Simulation summary

1. Zr2TaTe6 [C2/m]: r²SCAN calculated E_g 0.00 eV
2. bilayer with PtO2 on top of WSe2: r2SCAN+rVV10 with HSE06 band edges conduction band offset (PtO2 relative to WSe2) -1.10 eV
3. film of monoclinic Bi2O3(010) on monoclinic Nb2O5(100): r2SCAN+rVV10 interfacial work of separation 0.675 J m-2, shortest distance across the interface 1.87 Å, dipole potential step across the interface -2.13 eV
4. film of cubic Cr(100) on tetragonal GeO2(100): r2SCAN+rVV10 shortest distance across the interface 1.94 Å, dipole potential step across the interface -1.70 eV
5. film of cubic Al(111) on cubic Th3P4(110), coincidence cell 3: r2SCAN+rVV10 shortest distance across the interface 2.38 Å, dipole potential step across the interface 0.0190 eV
6. R32 Ni3S2(10-11) on Fm-3m TbN(100): r2SCAN+rVV10 (remark: this method failed a lab check: work of separation) interfacial work of separation 1.43 J m-2
7. monolayer WSi2N4 on Pt3Sn(111): r2SCAN+rVV10 rigid work of separation 0.498 J m-2, vertical distance between the monolayer and the surface 3.18 Å, WF of the contact 5.23 eV, vacuum level shift on adding the 2D layer -1.05 eV
8. film of cubic Pt(111) on tetragonal VNi3(112), coincidence cell 4: r2SCAN+rVV10 interfacial work of separation 4.89 J m-2, shortest distance across the interface 2.38 Å, work function of Pt minus that of VNi3 0.712 eV
9. film of cubic Li(111) on cubic Ir(111), coincidence cell 2: r2SCAN+rVV10 interfacial work of separation 3.29 J m-2, shortest distance across the interface 2.55 Å, work function of Li minus that of Ir -2.72 eV
10. CaBi2 [Cmcm], (131) surface: r2SCAN+rVV10 surface formation energy 0.60 J m-2
11. tetragonal CdZnTe2(100) [zincblende (110)] grown on cubic CdF2(110): r2SCAN+rVV10 with HSE06 band edges valence band offset (CdZnTe2 relative to CdF2) 4.74 eV, conduction band offset (CdZnTe2 relative to CdF2) 1.04 eV
12. double perovskite tricalcium tellurate: r2SCAN+rVV10 adhesion energy per unit area on Ag(111) calculated with r2SCAN+rVV10 0.74 J m-2, γ_int with Ag(111) (r²SCAN+rVV10) 1.85 J m-2, adhesion-to-cohesion ratio for contact with silver (111) at the r²SCAN-rVV10 level 0.32
13. GaSb/In0.3125Al0.6875As0.0625Sb0.9375 heterostructure, strained to GaSb (001): HSE06 + spin-orbit coupling conduction band offset (In0.3125Al0.6875As0.0625Sb0.9375 relative to GaSb) 0.455 eV, valence band offset (GaSb relative to In0.3125Al0.6875As0.0625Sb0.9375) 0.225 eV, calculated energy gap of GaSb 0.589 eV, calculated energy gap of In0.3125Al0.6875As0.0625Sb0.9375 1.27 eV
14. trigonal La2O3(0001) grown on rhombohedral Bi2Te3(0001): r2SCAN+rVV10 with HSE06 band edges valence band offset (La2O3 relative to Bi2Te3) -1.36 eV, conduction band offset (La2O3 relative to Bi2Te3) 3.66 eV
15. film of rhombohedral Y6WO12(10-11) on hexagonal BeO(11-20): r2SCAN+rVV10 interfacial work of separation 1.48 J m-2, shortest distance across the interface 1.62 Å, dipole potential step across the interface -0.742 eV
16. ZrO2 covered by Ru3Tl: r²SCAN (remark: a learned potential made the glass) work function of the separated electrode 4.16 eV, unrelaxed work of adhesion 0.620 J m-2
17. tetragonal Ca2ZnN2(001) grown on cubic CsPbF3(100): r2SCAN+rVV10 with HSE06 band edges valence band offset (Ca2ZnN2 relative to CsPbF3) 1.10 eV, conduction band offset (Ca2ZnN2 relative to CsPbF3) -0.0632 eV
18. R-3m RbTmS2(0001) on Fm-3m CeO2(111): r2SCAN+rVV10 with HSE06 band edges (remark: 4f levels left out) valence band offset (RbTmS2 relative to CeO2) 2.53 eV, conduction band offset (RbTmS2 relative to CeO2) 2.23 eV
19. film of rhombohedral Bi2Te2S(0001) on cubic PbS(111): r2SCAN+rVV10 interfacial work of separation 0.298 J m-2, shortest distance across the interface 3.55 Å, dipole potential step across the interface 0.0699 eV
20. hexagonal Ca2Cu3Ga6 [P-62m]: r²SCAN net magnetization 0.00 μ_B/atom
21. trigonal MgI2(0001) grown on hexagonal MoTe2(0001): r2SCAN+rVV10 with HSE06 band edges valence band offset (MgI2 relative to MoTe2) -1.60 eV, conduction band offset (MgI2 relative to MoTe2) 1.33 eV
22. CaEuAgSi3 [Fmmm], (010) surface: r²SCAN E_vac − E_F 2.83 eV
23. film of cubic CoGa(110) on tetragonal Pb2ZrTiO6(110) [perovskite (100)]: r2SCAN+rVV10 shortest distance across the interface 2.01 Å, dipole potential step across the interface 1.00 eV
24. film of rhombohedral BaTiO3(11-20) on orthorhombic LaInO3(100): r2SCAN+rVV10 interfacial work of separation 2.60 J m-2, shortest distance across the interface 1.91 Å, dipole potential step across the interface 0.0889 eV
25. film of cubic Ni(111) on trigonal Ag2BaS2(0001): r2SCAN+rVV10 shortest distance across the interface 2.63 Å, dipole potential step across the interface 0.619 eV
26. film of cubic PdCu3(110) on cubic GaP(110): r2SCAN+rVV10 shortest distance across the interface 2.20 Å, dipole potential step across the interface -0.518 eV
27. HfGa2-type TiAl2: r²SCAN ρ 3.59 g/cc, atomization energy per atom 4.43 eV/atom, density of states at the Fermi energy 0.327 per eV per atom; vs experiment: density = 3.512 g/cm³ (X-ray density)
28. film of tetragonal TiAlN2(001) [rock salt (100)] on orthorhombic ZrO2(110): r2SCAN+rVV10 (remark: this method failed a lab check: work of separation) interfacial work of separation 2.02 J m-2
29. film of trigonal ZrSe2(0001) on tetragonal MgF2(100), coincidence cell 2: r2SCAN+rVV10 interfacial work of separation 0.174 J m-2, shortest distance across the interface 2.95 Å, dipole potential step across the interface -0.0375 eV
30. P-6m2 LiPd(10-10) on Ibam Ba2ZnAs2(110): r2SCAN+rVV10 with HSE06 band edges (remark: this method failed a lab check: a barrier's change between two metals on one substrate) n-type Schottky barrier 0.342 eV, p-type Schottky barrier 0.775 eV
31. film of hexagonal WN(0001) on monoclinic NbAs2(10-1): r2SCAN+rVV10 interfacial work of separation 3.30 J m-2, shortest distance across the interface 2.40 Å, work function of WN minus that of NbAs2 0.179 eV
32. hexagonal Zr6Ti4Al3Sb3 [P-62m]: r²SCAN bulk modulus B_0 117 GPa